Simulation summary

## the aqueous equilibrium [Ca(C6H6O7)(H2O)5] ⇌ [Ca(C6H5O7)(H2O)5]⁻ + H⁺, ligand, in any protonation state: citrate
ωB97M-V/SMD//B3LYP-D4 with 12 explicit outer waters results
remark: this method missed its lab check; the method's mean absolute error on like measurements is 1.6 log units
pKa at 25 °C: 4.5
standard Gibbs energy of reaction at 25 °C: 25.5 kJ/mol

## reaction [Pb(C5H7O2)(H2O)3]⁺ ⇌ [Pb(C5H7O2)(OH)] + 2 H2O + H⁺ in aqueous solution, ligand, in any protonation state: acetylacetonate
r2SCAN-D4/SMD//B3LYP-D4 with no outer waters and a literature proton hydration energy results
remark: the same calculation in ωB97M-V/SMD missed its lab check; the method's mean absolute error on like measurements is 4.0 log units
pKa at 25 °C: 7.5

## acid dissociation [Sn(C6H4O2)(H2O)2] ⇌ [Sn(C6H4O2)(OH)]⁻ + H2O + H⁺ in aqueous solution, ligand, in any protonation state: catecholate
ωB97M-V/SMD//B3LYP-D4 with no outer waters and a literature proton hydration energy results
remark: this method missed its lab check; the method's mean absolute error on like measurements is 4.1 log units
pKa at 25 °C: 4.2
standard Gibbs energy of reaction at 25 °C: 24.1 kJ/mol

## acid ionization [Sn(H3SiO4)(OH)3(H2O)2](aq) ⇌ H⁺(aq) + [Sn(H3SiO4)(OH)4(H2O)]⁻(aq), ligand, in any protonation state: silicate
ωB97M-V/SMD//B3LYP-D4 with 12 explicit outer waters results
remark: this method missed its lab check; the method's mean absolute error on like measurements is 1.6 log units
pKa at 25 °C: 4.9
standard Gibbs energy of reaction at 25 °C: 27.9 kJ/mol

## H⁺ release from [Sc(HSO4)(H2O)6]²⁺ yielding [Sc(SO4)(H2O)5]⁺ + H2O in water, ligand, in any protonation state: sulfate
PBE0-D3(BJ)/SMD//B3LYP-D4 with 12 explicit outer waters results
remark: the same calculation in ωB97M-V/SMD missed its lab check; the method's mean absolute error on like measurements is 2.2 log units
pKa at 25 °C: -5.6

## reaction [Sr(C2HO4)(H2O)6]⁺(aq) ⇌ [Sr(C2O4)(H2O)6](aq) + H⁺(aq), ligand, in any protonation state: oxalate
ωB97M-V/SMD//B3LYP-D4 with 12 explicit outer waters results
remark: this method missed its lab check; the method's mean absolute error on like measurements is 1.6 log units
pKa at 25 °C: 3.0
standard Gibbs energy of reaction at 25 °C: 17.1 kJ/mol

## the aqueous equilibrium [Zr(C3H3O4)(OH)(H2O)4]²⁺ ⇌ [Zr(C3H2O4)(OH)(H2O)4]⁺ + H⁺, ligand, in any protonation state: malonate
r2SCAN-D4/SMD//B3LYP-D4 with 12 explicit outer waters results
remark: the same calculation in ωB97M-V/SMD missed its lab check; the method's mean absolute error on like measurements is 2.6 log units
pKa at 25 °C: -1.9

## acid dissociation [Ba(C2O4)(H2O)8] ⇌ [Ba(C2O4)(OH)(H2O)6]⁻ + H2O + H⁺ in aqueous solution, ligand, in any protonation state: oxalate
ωB97M-V/SMD//B3LYP-D4 with 12 explicit outer waters results
remark: this method missed its lab check; the method's mean absolute error on like measurements is 1.6 log units
pKa at 25 °C: 15.7
standard Gibbs energy of reaction at 25 °C: 89.9 kJ/mol